Simulation summary

## hexagonal Be(10-10)/tetragonal Ca4As2O(001) interface, coincidence cell 2
r2SCAN+rVV10 results
remark: this method failed a lab check: work of separation
work of separation per unit area: 1.12 J/m^2

## P63/mmc InGaO3(0001) on Fm-3m LuN(100), fit 2
r2SCAN+rVV10 results
work of separation per unit area: 1.42 J/m^2
shortest nearest-neighbor distance across the interface: 1.98 angstrom
interface dipole Δ: 0.562 eV

## fcc Cu(110)/hexagonal MoTe2(0001) interface, coincidence cell 2
r2SCAN+rVV10 results
remark: this method failed a lab check: work of separation
work of separation per unit area: 1.02 J/m^2

## cubic PrH2(110)/cubic TaN(100) interface, coincidence cell 2
r2SCAN+rVV10 results
work of separation per unit area: 1.66 J/m^2
shortest nearest-neighbor distance across the interface: 1.87 angstrom
junction contact potential: -1.25 eV

## R-3 MgTiO3(0001) on R-3 NiTiO3(0001)
r2SCAN+rVV10 results
work of separation per unit area: 2.81 J/m^2
shortest nearest-neighbor distance across the interface: 2.11 angstrom
interface dipole Δ: -0.940 eV

## monoclinic AlGa3N4(010) [wurtzite (11-20)]/rhombohedral Ga2O3(01-12) interface
r2SCAN+rVV10 results
work of separation per unit area: 3.24 J/m^2
shortest nearest-neighbor distance across the interface: 1.82 angstrom
interface dipole Δ: -0.378 eV

## chalcopyrite AgAlTe2(101)/orthorhombic Ca3SiO(100) interface
r2SCAN+rVV10 results
work of separation per unit area: 1.24 J/m^2
shortest nearest-neighbor distance across the interface: 2.47 angstrom
interface dipole Δ: 2.45 eV

## hexagonal ZrB2(10-11)/body-centered cubic Nb(110) interface
r2SCAN+rVV10 results
work of separation per unit area: 4.61 J/m^2
shortest nearest-neighbor distance across the interface: 2.40 angstrom
junction contact potential: -0.484 eV